According to a learned potential, glassy AlSiOxNy (Al:Si = 64:36, O:N = 91:9) has a ρ of 2.712 g/cm^3, a total atom concentration of 80.639 atoms/nm³ and an average cation CN of 4.224.
At the r²SCAN+rVV10 level, amorphous Ge40As26Se34 (remark: a learned potential made the glass) shows a ρ of 4.77 g/cm^3.
At the r²SCAN+rVV10 level, glassy Ge0.29Sb0.07Te0.64 (remark: a learned potential made the glass) shows a ρ of 5.472 g/cm^3, an E-modulus of 21.236 GPa, a mean coordination number ⟨r⟩ of 2.735, an average bond length d_avg of 2.713 Å and an energy of formation of 0.049 eV/atom.
At the a learned potential level, glassy AlSiSrOxNy (Al:Si:Sr = 46:45:9, O:N = 92:8) shows a ρ of 2.798 g/cm^3, a total atom concentration of 75.300 atoms/nm³ and an average cation CN of 4.402.
At the r2SCAN meta-GGA level, amorphous Fe88B6P6 (remark: a learned potential made the glass) shows a ρ of 7.361 g/cm^3, a mean coordination number ⟨r⟩ of 12.44, an average bond length d_avg of 2.555 Å and an energy of formation of 0.040 eV/atom.
At the r²SCAN+rVV10 level, glassy In0.55Ga0.45O1.5 (remark: a learned potential made the glass) shows a ρ of 6.324 g/cm^3, an E-modulus of 117.886 GPa, a mean coordination of the cations of 5.233, an average bond length d_avg of 2.056 Å and an energy of formation of -1.885 eV/atom.
At the r²SCAN+rVV10 level, glassy Ge0.15Te0.17S0.68 (remark: a learned potential made the glass) shows a ρ of 3.134 g/cm^3, an E-modulus of 13.495 GPa, a mean coordination number ⟨r⟩ of 2.320, an average bond length d_avg of 2.269 Å and an energy of formation of -0.067 eV/atom.